Calculated properties

InMe3 adsorbed on Ge(100)-(2×1), with one Cl on each dimer atom (coverage 0.78 per nm², intact) was studied in r2SCAN+rVV10 (remark: at best metastable, as a reacted form is lower in r2SCAN+rVV10), where its net QTAIM charge of the adsorbate equals 0.00 e and its vacuum level shift upon adsorption equals 0.11 eV. Within HSE06 (relaxed in HSE06) + transition-state theory with r2SCAN prefactors, a-In-Ga-Zn-O (In:Ga:Zn = 1:1:2) containing an H_i defect (162-atom sample no. 2) (remark: a learned potential made the glass; the activation energy is too high, to judge by measurements) is found to have an activation energy of the defect's diffusivity at charge +1, 100 to 400 °C of 1.02 eV and a log D_0 (base 10, D_0 in cm²/s) from the Arrhenius relation D = D_0 exp(-E_a/kT), q = +1, 100 to 400 °C of -2.8.